{"formula": "In2HfS3", "sg": "P21/m", "xc": "HSE06", "volume [Å^3/atom]": 26}
{"formula": "Sc₁₂Ni₆Al", "sg": "Im3̄, no. 204", "xc": "r2SCAN+rVV10", "mass density [g/cm^3]": 4.25, "signed distance to the hull of all other phases (positive above) [meV atom⁻¹]": 24, "energy of cohesion [eV atom⁻¹]": 4.76, "N(EF) [per eV per atom]": 0.89}
{"formula": "K₂Pt₂Ge", "sg": "P3̄m1, no. 164", "xc": "optB86b-vdW", "volume [Å^3/atom]": 33}
{"formula": "MnFeGa", "sg": "Pnma, no. 62", "xc": "the study of a magnetic slab (r2SCAN)", "surface enhancement of the magnetic moment of the most magnetic element [Bohr magnetons]": 0.48}
{"formula": "Sc₄In₂O₉", "sg": "P3̄c1, no. 165", "xc": "r²SCAN", "elongation of the Wulff polyhedron": 1, "equilibrium morphology flatness": 1.01, "area fraction of the dominant facet family in the Wulff shape [%]": 56, "Wulff-shape surface energy Σγ_hkl A_hkl/ΣA_hkl [J/m²]": 1.44, "E_f of a 5 nm nanoparticle [eV atom⁻¹]": -3.003, "particle sphericity from the Wulff construction": 0.93}
{"formula": "Ti₃Se₄", "sg": "P6₃/m, no. 176", "xc": "PBEsol", "ΔHf [eV atom⁻¹]": -1.3}
{"formula": "Ag16Hg8CrSn7Se8S24", "sg": "Cm", "xc": "r2SCAN+rVV10", "remark": "the magnetic order is undecided", "magnetic moment per atom [Bohr magnetons per atom]": 0.0}
{"formula": "Bi₂Sn₂S₅", "sg": "P3̄m1, no. 164", "xc": "r2SCAN+rVV10", "volume [Å^3/atom]": 25}
{"formula": "B2 YRh(111) slab", "sg": "Pm3̄m, no. 221", "xc": "r²SCAN", "vacuum work function [eV]": 3.3}
{"formula": "Mg8GaSn7As16", "sg": "I-4", "xc": "HSEsol", "ΔHf [eV atom⁻¹]": -0.4}
{"formula": "KBaBiWO₆(111) slab", "sg": "F4̄3m, no. 216", "xc": "r²SCAN", "remark": "perhaps lowered by a distortion", "γ_surf [J/m²]": 0.6}
{"formula": "Ca₃Ir(031) slab", "sg": "Pnma, no. 62", "xc": "r²SCAN", "γ_surf [J/m²]": 0.6}
{"formula": "Co₄ZnGa₁₁(111) slab", "sg": "P2/m, no. 10", "xc": "RPBE", "RPBE E_ads(H₂, molecular) [eV]": -0.48}
{"formula": "Dy₂Se₂S", "sg": "Immm, no. 71", "xc": "r2SCAN+rVV10", "remark": "4f moments left out", "magnetic moment per atom [Bohr magnetons per atom]": 0.0}
{"formula": "Sc4Sb2O", "sg": "I4/mmm", "xc": "r2SCAN+rVV10", "volume [Å^3/atom]": 20}
{"formula": "BaPd₃Zn₂", "sg": "P6/mmm, no. 191", "xc": "r²SCAN", "volume [Å^3/atom]": 19}
{"formula": "Na₄Al₃Si₃O₁₂(OH)", "sg": "R3c, no. 161", "xc": "G0W0@r2SCAN", "computed fundamental band gap from G₀W₀ [eV]": 8.15}
{"formula": "Cs12RhIr3F28", "sg": "Immm", "case": "(010) surface", "xc": "r²SCAN", "γ_surf [J/m²]": 0.2}
{"formula": "MnIn8Ga7Al16O48", "sg": "C2", "xc": "r²SCAN", "remark": "the magnetic order is undecided", "magnetic moment per atom [Bohr magnetons per atom]": 0.1}
{"formula": "Sc₂CdN", "sg": "P6₃/mmc, no. 194", "xc": "r²SCAN", "largest atomic magnetic moment [Bohr magnetons]": 0.02, "magnetisation μ0M [T]": 0.03, "absolute value of the spin polarization at EF [%]": 13}
{"formula": "CaMo₂O₄", "sg": "Fd3̄m, no. 227", "xc": "r2SCAN+U", "volume [Å^3/atom]": 14}
{"formula": "K₂Sr₃Br₈", "sg": "C2, no. 5", "xc": "r²SCAN", "volume [Å^3/atom]": 38}
{"formula": "Li₇Ta₅O₁₆", "sg": "P1, no. 1", "case": "non-spin-polarized", "xc": "r2SCAN+U", "mass density [g/cm^3]": 6.60}
{"formula": "Rb₂SrBr₄(110) slab", "sg": "Pbam, no. 55", "xc": "r2SCAN+rVV10", "γ_surf [J/m²]": 0.2}